Simulation summary

When Ir_Si in zircon-type ZrSiO4 is calculated with DD-RSH-CAM (remark: spin-orbit coupling matters here, and is left out; less sure for a partly filled d or f shell), the transition level ε(−1/0) measured from the VBM is 4.62 eV, the transition level ε(−1/0) measured down from the CBM is 3.38 eV, the transition level ε(−2/−1) measured from the VBM is 5.78 eV, the transition level ε(−2/−1) measured down from the CBM is 2.22 eV, the transition level ε(−3/−2) measured from the VBM is 6.28 eV and the transition level ε(−3/−2) measured down from the CBM is 1.72 eV.
When a nearest-neighbor Mg_Si–Si_N pair in β-trisilicon tetranitride (lowest-energy structure taken separately for each charge) is calculated with DD-r2SCAN (remark: its two charges lie on unlike sites or axes; not checked against measurements), the transition level ε(+1/+3) measured from the VBM is 2.79 eV, the pressure derivative of the (+3/+1) level position above the valence-band maximum is 4 meV/GPa and the pressure coefficient of the depth of the (+3/+1) charge transition level below the conduction band edge is 10 meV/GPa.
When a nearest-neighbor Al_Ga–Li_Ga pair in wurtzite gallium(III) nitride (space group P63mc, hexagonal) (total spin moment of 3 μB in the +1 charge state and 2 μB in the 0 charge state) is calculated with DD-r2SCAN (remark: the same atoms are lower as another defect; the spin is unsure), the transition level ε(0/+1) measured from the VBM is 0.32 eV and the transition level ε(0/+1) measured down from the CBM is 3.37 eV.
When an extra W atom in amorphous TiO2 (mean over cells' lowest sites) is calculated with DD-PBE0 on r2SCAN geometries (remark: not checked against measurements; a learned potential made the glass; charge or spin leaves the guest in some cells; a charge between them is left out, as it didn't stay on the guest), the transition level ε(+4/+6) measured from the VBM is 3.21 eV.